Simulation summary

- surface reaction Al(CH3)2Cl(a) → Al(CH3)2(a) + Cl(a) on the Al termination of RuAl(100) in the presence of 14.9 preadsorbed Al atoms per nm², A = 1.07 nm²: harmonic transition-state theory on rev-vdW-DF2 (remark: this method missed its lab check on clean surfaces' barriers; the layer is metastable; may be too fast, as any rise to the separated fragments isn't counted) log10(k1/s⁻¹), forward step, T = 200 °C 10.6, log10(k1/s⁻¹), forward step, T = 300 °C 11.1, log10(k1/s⁻¹), forward step, T = 400 °C 11.5, log10 of the reactive sticking coefficient at 300 °C 0.0
- the reaction Al(CH3)ClI* → AlClI* + CH3* on Al/Cu-terminated η2-CuAl(001) (axes b < c < a): harmonic transition-state theory on RPBE//rev-vdW-DF2 (remark: no saddle was found on the path) log10(k1/s⁻¹), forward step, T = 200 °C 7.4, log10(k1/s⁻¹), forward step, T = 300 °C 8.6, log10(k1/s⁻¹), forward step, T = 400 °C 9.4, 300 °C reverse rate constant per site at unit coverages, log10(k/s⁻¹) 11.1, log10 of the reactive sticking coefficient at 300 °C 0.0
- the reaction HCOOH* → HCO* + OH* on Ir(111) precovered with 1.9 acac per nm², 1.61 nm² cell, acac: acetylacetonate: harmonic transition-state theory on rev-vdW-DF2 (remark: this method missed its lab check on clean surfaces' barriers) log10(k1/s⁻¹), forward step, T = 200 °C 8.7, log10(k1/s⁻¹), forward step, T = 300 °C 9.2, log10(k1/s⁻¹), forward step, T = 400 °C 9.6, 300 °C reverse rate constant per site at unit coverages, log10(k/s⁻¹) 8.7
- SiH3CH3* decomposition to SiH2CH3* + H* over Co/Si-terminated CoSi(100) with 13.7 atoms/nm² of predeposited silicon, A = 1.17 nm²: harmonic transition-state theory on RPBE//rev-vdW-DF2 (remark: the reactant is unbound in this method, so this means little) log10(k1/s⁻¹), forward step, T = 200 °C 4.2, log10(k1/s⁻¹), forward step, T = 300 °C 5.4, log10(k1/s⁻¹), forward step, T = 400 °C 6.3
- the reaction HCOOH* → CHOH* + O* on Rh(211) precovered with 5.6 Cl per nm², 1.07 nm² cell: harmonic transition-state theory on RPBE//rev-vdW-DF2 (remark: the barrier may be too high, as the path starts above the reactants' lowest state; the reactant is unbound in this method, so this means little) log10(k1/s⁻¹), forward step, T = 200 °C -9.7, log10(k1/s⁻¹), forward step, T = 300 °C -5.9, log10(k1/s⁻¹), forward step, T = 400 °C -3.3
- reaction Cu(iPr-amd)* → Cu(CH3CH(CH2)NC(CH3)NCH(CH3)CH3)* + H* on Al-terminated θ-CuAl2(001) precovered with 2.7 CH3CH(CH2)CH3 per nm², 1.83 nm² cell, iPr-amd: N,N'-diisopropylacetamidinate: harmonic transition-state theory on optB88-vdW//rev-vdW-DF2 (remark: the same calculation in rev-vdW-DF2 missed its lab check on clean surfaces' barriers; the surface itself rearranges; the layer rearranges into a lower form than its reference; counts from the reactant's rearranged layer; the search may have missed a lower arrangement of the layer; may be too fast, as any rise to the separated fragments isn't counted) log10(k1/s⁻¹), forward step, T = 200 °C -5.9, log10(k1/s⁻¹), forward step, T = 300 °C -2.7, log10(k1/s⁻¹), forward step, T = 400 °C -0.5
- decomposition of surface-bound CH3CH2OH to surface-bound CH2CH2OH and H on Mo(110) with 4.5 coadsorbed N(CH3)2 per nm², A = 1.12 nm²: harmonic transition-state theory on rev-vdW-DF2 (remark: this method missed its lab check on clean surfaces' barriers; the layer rearranges into a higher form than its reference, and a lower one may exist) log10(k1/s⁻¹), forward step, T = 200 °C 3.4, log10(k1/s⁻¹), forward step, T = 300 °C 5.0, log10(k1/s⁻¹), forward step, T = 400 °C 6.1, 300 °C reverse rate constant per site at unit coverages, log10(k/s⁻¹) 3.9, log10(sr) at 300 °C, with sr the reactive sticking coefficient without blocking by the layer -8.3
- dissociation of adsorbed SiF2I into adsorbed SiF2 and I on the Si/Ti-terminated Ti5Si3(0001) surface: harmonic transition-state theory on RPBE//rev-vdW-DF2 (remark: the program warned about an electronic state; the barrier may be far too high, as the top wasn't joined to the reactant; no saddle, as the path falls straight to the products) log10(k1/s⁻¹), forward step, T = 200 °C 5.0, log10(k1/s⁻¹), forward step, T = 300 °C 6.3, log10(k1/s⁻¹), forward step, T = 400 °C 7.1, 300 °C reverse rate constant per site at unit coverages, log10(k/s⁻¹) -2.7
- the reaction Al(N(CH3)2)* + H* → Al* + HN(CH3)2* on Al-terminated Ni2Al3(10-11): harmonic transition-state theory on optB88-vdW//rev-vdW-DF2 (remark: the same calculation in rev-vdW-DF2 missed its lab check on barriers; the saddle is only one stage's, and another may be higher; DFT didn't follow the whole path) log10(kf/s⁻¹) at 200 °C, per site at unit coverages -3.6, log10(kf/s⁻¹) at 300 °C, per site at unit coverages -0.5, log10(kf/s⁻¹) at 400 °C, per site at unit coverages 1.6, 300 °C reverse rate constant per site at unit coverages, log10(k/s⁻¹) 2.4
- the reaction CoH(PF3)4* → Co(PF3)4* + H* on Si-terminated CoSi2(111) precovered with 4.7 I per nm², 1.49 nm² cell: harmonic transition-state theory on RPBE//rev-vdW-DF2 (remark: may be too fast, as any rise to the separated fragments isn't counted; the reactant is unbound in this method, so this means little) log10(k1/s⁻¹), forward step, T = 200 °C -6.3, log10(k1/s⁻¹), forward step, T = 300 °C -3.1, log10(k1/s⁻¹), forward step, T = 400 °C -0.7
- reaction Ru(dmbd)(CO)3* → Ru(CH3C(CH)C(CH2)CH3)(CO)3* + H* on Ru(10-15), dmbd: 2,3-dimethylbutadiene: harmonic transition-state theory on RPBE//rev-vdW-DF2 (remark: it probably has a faster way to split) log10(k1/s⁻¹), forward step, T = 200 °C 8.2, log10(k1/s⁻¹), forward step, T = 300 °C 9.1, log10(k1/s⁻¹), forward step, T = 400 °C 9.8, 300 °C reverse rate constant per site at unit coverages, log10(k/s⁻¹) -1.2, log10 of the reactive sticking coefficient at 300 °C 0.0
- reaction HfH(cyclo[CCHCHCHCH])Cp(NH)Cl* → HfH(cyclo[CCHCHCHCH])(NH)Cl* + (Cp)* on Hf/N-terminated HfN(100): harmonic transition-state theory on r2SCAN+rVV10//rev-vdW-DF2 (remark: the same calculation in rev-vdW-DF2 missed its lab check on barriers) log10(k1/s⁻¹), forward step, T = 200 °C -3.5, log10(k1/s⁻¹), forward step, T = 300 °C -0.6, log10(k1/s⁻¹), forward step, T = 400 °C 1.4, 300 °C reverse rate constant per site at unit coverages, log10(k/s⁻¹) -2.2
- reaction Si2H6* → 2 SiH3* on Si-terminated TaSi2(10-12) precovered with 6.5 I per nm², A = 1.53 nm²: harmonic transition-state theory on optB88-vdW//rev-vdW-DF2 (remark: the same calculation in rev-vdW-DF2 missed its lab check on clean surfaces' barriers; the surface itself rearranges; an adsorbed state may be short-lived; the layer rearranges into a higher form than its reference, and a lower one may exist; the search may have missed a lower arrangement of the layer; no saddle, and the path may rise further) log10(k1/s⁻¹), forward step, T = 200 °C -10.4, log10(k1/s⁻¹), forward step, T = 300 °C -7.0, log10(k1/s⁻¹), forward step, T = 400 °C -4.6
- elementary step cyclo[C(CH2CH3)(SiI3)CHCHCHCH]* → (EtCp)* + SiI3* on Ni/Si-terminated (010) NiSi in the b < a < c axis convention: harmonic transition-state theory on rev-vdW-DF2 (remark: this method missed its lab check on barriers; the surface itself rearranges) log10(k1/s⁻¹), forward step, T = 200 °C 8.1, log10(k1/s⁻¹), forward step, T = 300 °C 9.2, log10(k1/s⁻¹), forward step, T = 400 °C 10.0, log10 of the reactive sticking coefficient at 300 °C 0.0
- reaction Ni(CH2CHCH2)(Cp)* → Ni(cyclo[CCHCHCHCH])(CH2CHCH2)* + H* on Ni-terminated δ-Ni2Si(100) (axes b < a < c) precovered with 4.8 I per nm², A = 1.05 nm²: harmonic transition-state theory on r2SCAN+rVV10//rev-vdW-DF2 (remark: the same calculation in rev-vdW-DF2 missed its lab check on clean surfaces' barriers; the layer rearranges into a higher form than its reference, and a lower one may exist; may be too fast, as any rise to the separated fragments isn't counted) log10(k1/s⁻¹), forward step, T = 200 °C -1.1, log10(k1/s⁻¹), forward step, T = 300 °C 1.1, log10(k1/s⁻¹), forward step, T = 400 °C 2.7, log10(sr) at 300 °C, with sr the reactive sticking coefficient without blocking by the layer -8.4
- reaction Ti(N(CH3)2)2Cl2* + H* → Ti(N(CH3)2)2Cl* + HCl* on Si/Ti-terminated C54-TiSi2(131) (axes a < b < c): harmonic transition-state theory on optB88-vdW//rev-vdW-DF2 (remark: the same calculation in rev-vdW-DF2 missed its lab check on barriers; a reactant or product has no intact minimum) log10(kf/s⁻¹) at 200 °C, per site at unit coverages -1.5, log10(kf/s⁻¹) at 300 °C, per site at unit coverages 1.4, log10(kf/s⁻¹) at 400 °C, per site at unit coverages 3.4